Calculated properties

Pt2RhGe (space group P4/mmm) by r²SCAN => platinum electric field gradient (Vzz) -19.7 ×10²¹ V/m², asymmetry parameter of the electric field gradient at Pt 0.06
Ba2Pd6AuP (space group C2/m), 197Au Mössbauer effect by r²SCAN => electric quadrupole splitting at the gold nucleus -5.13 mm/s, gold electric field gradient (Vzz) -48.0 ×10²¹ V/m², asymmetry parameter of the electric field gradient at Au 0.22
ScTi2Pt2In3 (space group Amm2) by r²SCAN => platinum electric field gradient (Vzz) 13.8 ×10²¹ V/m², asymmetry parameter of the electric field gradient at Pt 0.21
tetragonal AgYTe2(001)/antiperovskite Sr3BiN(100) junction by r2SCAN+rVV10 with HSE06 band edges (remark: this method missed its lab check) => valence band offset Ev(film) − Ev(substrate) -0.83 eV, conduction band offset Ec(film) − Ec(substrate) 0.01 eV
Ra4GdIr3O12 (space group R-3m) by HSE => calculated lowest direct bandgap 1.10 eV
Tb2Co7B3 (space group P6/mmm) by r²SCAN => total DOS at the Fermi energy 0.39 per eV per atom, band-structure Sommerfeld coefficient γ_band 10.9 mJ/(mol K²)
TiIrPt2 (space group P4/mmm) by r²SCAN => size of the Ir NMR quadrupolar coupling CQ 118 MHz, highest Ir NQR frequency 59.1 MHz, platinum electric field gradient (Vzz) 5.22 ×10²¹ V/m², asymmetry parameter of the electric field gradient at Pt 0.41
In2SnTe2 (space group C2/m) by r2SCAN+rVV10 => asymmetry parameter of the electric field gradient at Sn 0.18
SrFe2In3 (space group Cmcm) by r2SCAN with spin–orbit coupling => magnetocrystalline anisotropy constant 0.72 MJ/m³, magnetic anisotropy energy (MAE) 0.31 meV per magnetic atom
MnPt5Ge (space group P4/mmm) by r²SCAN => germanium electric field gradient (Vzz) 0.65 ×10²¹ V/m²
Na5AuAs2 (space group R-3m) by r2SCAN shifted to the HSE06 gap => direct-transition absorption coefficient α(589 nm) 18 per μm
AuAsS (space group Pca21) by GW (G0W0@r2SCAN) => calculated Eg 0.85 eV
TaPtSi (space group P-62m) by r²SCAN => platinum electric field gradient (Vzz) 11.4 ×10²¹ V/m², asymmetry parameter of the electric field gradient at Pt 0.42
V2WO8 (space group Cm), silicon on the vanadium site, 2a site at x = 0.38, y = 0, z = 0.21, growth conditions giving the lowest defect formation energy by r2SCAN with HSE06 band edges => E_f(q = +3, EF = E_VBM) -0.50 eV, E_f(q = +2, EF = E_VBM) -0.26 eV, E_f(q = 0, EF = E_VBM) 2.92 eV, E_f(q = -1, EF = E_VBM) 4.54 eV
luzonite-type In0.75Ga0.25As (space group P-43m), arsenic-on-gallium antisite defect by HSE (remark: further charges may be stable) => (2+/+) double donor level above the valence band 0.35 eV, (2+/+) double donor level below the conduction band 0.23 eV
Ca2Au2Sb (space group Immm), 197Au Mössbauer effect by r2SCAN+rVV10 => electric quadrupole splitting at the gold nucleus 3.95 mm/s, gold electric field gradient (Vzz) 35.1 ×10²¹ V/m², asymmetry parameter of the electric field gradient at Au 0.61
La8Ir3PtAu4 (space group R-3m), 193Ir Mössbauer spectrum by r²SCAN => electric quadrupole splitting at the iridium nucleus -0.86 mm/s, iridium electric field gradient (Vzz) -5.61 ×10²¹ V/m², asymmetry parameter of the electric field gradient at Ir 0.01
Ti3Ni2Au3 (space group P-62m) by r²SCAN => gold electric field gradient (Vzz) 25.6 ×10²¹ V/m², asymmetry parameter of the electric field gradient at Au 0.75, size of the Au NMR quadrupolar coupling CQ 338 MHz, highest Au NQR frequency 184 MHz
Au2SeS (space group Cm) by r2SCAN+rVV10 shifted to the HSE06 gap => direct-transition absorption coefficient α(589 nm) 29 per μm
elpasolite Cs2AgBiCl6, structure from r2SCAN with the rVV10 vdW correction by G0W0@r2SCAN, plus r2SCAN's shift by spin-orbit coupling => calculated lowest direct bandgap 3.74 eV
BaAgPdF6 (space group P1) by r²SCAN => rms displacement of Ag along the a axis at 298 K 0.226 Å, root mean square displacement (RMSD) of Ag along the crystallographic b axis at 298 K 0.142 Å, rms vibrational amplitude of silver in the c direction at 298 K 0.146 Å, rms displacement of Ba along the a axis at 298 K 0.092 Å, root mean square displacement (RMSD) of Ba along the crystallographic b axis at 298 K 0.112 Å, rms vibrational amplitude of barium in the c direction at 298 K 0.110 Å
Zn3BeO4 (space group Pmn21), interstitial Zn by r2SCAN with HSE06 band edges (remark: further charges may be stable) => (+/0) donor level above the valence band 3.43 eV
Hf2AgAu3 (space group P4mm) by r²SCAN => silver electric field gradient (Vzz) 0.75 ×10²¹ V/m²
Na4Ce3PuS8 (space group R-3m) by r²SCAN => average Bader volume of Na 9.7 Å³, average Bader volume of Ce 20.3 Å³, average Bader volume of Pu 20.8 Å³, average Bader volume of S 34.2 Å³